{"compound": "Si", "system": "O–In complex (O_i–In_Si), spin magnetic moments of 0 and 1 μB in charge states +1 and 0, respectively", "method": "DD-r2SCAN", "ΔQ in the one-dimensional configuration coordinate diagram (+1/0) [amu^½ Å]": 3.01, "peak atomic displacement for the +1/0 charge-state pair [Å]": 0.24}
{"compound": "HfO2 (amorphous, 6.7 surface F per nm²)", "system": "surface O atom (bonded to O and 3 Hf; 4.7 Å below the adsorbate-free surface's top heavy atom; one of 2 alike) beside reacted F2 (split into 2 × F (on Hf)), at a coverage of 0.84/nm²", "method": "r2SCAN+rVV10", "remark": "one small patch, and a learned potential made the glass; the surface is metastable, as it has a lower form; other products may be lower", "r(O-O) [Å]": 1.46, "shortest O–Hf bond length [Å]": 2.24, "maximum O–Hf bond length [Å]": 2.45}
{"compound": "IrSi", "space_group": "Pnma, No. 62", "system": "interstitial Ga atom (Ga_i)", "method": "optB86b-vdW on r2SCAN geometries", "remark": "not checked against measurements; it pushes an atom of Si off its site", "solution energy of Ga relative to bulk Ga [eV]": 1.96}
{"compound": "ZnInGaO4", "space_group": "R3m, No. 160", "system": "interstitial Au atom (Au_i), each chemical potential set to the energy per atom of the pure element", "method": "DFT-HSE06", "remark": "a lower state may be missing; the guest may have taken a host atom's site; not checked against measurements", "formation energy E_f of the defect with charge +3 for a Fermi level at the top of the valence band [eV]": -0.04}